{"formula": "amorphous InGaZnO4 quenched at 270 K/ps", "case": "O atom (bonded to 1 In, 1 Ga and 1 Zn; 2.79 Å from the defect) at an O vacancy holding two H (charge +2; as one H on metal and a hydroxyl; the missing O was bonded to 2 In and 2 Zn; nearest metals Zn at 1.7 Å, Zn at 1.9 Å, In at 2.9 Å, In at 3.4 Å and Ga at 3.5 Å)", "xc": "DFT (r2SCAN)", "remark": "not checked against measurements; a learned potential made the glass; includes a lasting rearrangement of the glass; without the cell's charged background, about 0.2 eV higher per unit of positive charge; with the core hole its sign may differ", "initial-state O 1s core-level binding energy shift relative to the O average in the defect-free film [eV]": -0.29, "change in the atom's initial-state O 1s binding energy on introducing the defect [eV]": -0.12}